First-principles data

1. rhombohedral C2H2B3N3 (space group #160), (11-26) slab: r²SCAN+rVV10 (remark: may be polar) E_surf 3.55 J/m^2